Simulation summary

| Formula | Case | Theory | Remark | Initial-state Zn 1s binding-energy shift (relative to its element's mean in the defect-free film) [eV] | Initial-state Zn 1s binding-energy shift (relative to the same atom without the defect) [eV] |
|---|---|---|---|---|---|
| amorphous In-Zn oxide (In:Zn = 1:1) | Zn atom (bonded to 4 O; 3.00 Å from the defect) at an O vacancy (charge 0; the missing O was bonded to 3 In; nearest metals In at 1.8 Å, In at 1.9 Å, In at 2.7 Å, Zn at 3.0 Å and Zn at 3.3 Å) | r2SCAN | not checked against measurements; a learned potential made the glass; with the core hole its sign may differ | 0.28 | 0.02 |